[DFT (PBE)] InGaAl5As7 in Cm, -2% uniaxial strain along [010]: hole eff. mass (directional harmonic avg.) = 0.187 mₑ, energy relative to the unstrained structure = 3.134 meV/atom, stress along the uniaxial loading direction (positive for tension) = -2.056 GPa
[SevenNet-l3i5 (machine-learned potential)] ThOs2B2 in Fddd, orthorhombic, (010)-plane biaxial strain: +0.5%: V/N = 15.4 Å³/atom
[rSCAN] Cd2AsI, freestanding sheet (remark: doubtful): electron affinity χ = 3.87 eV
[rSCAN] MoNiSi in F-43m, cubic: V/N = 14.4 Å³/atom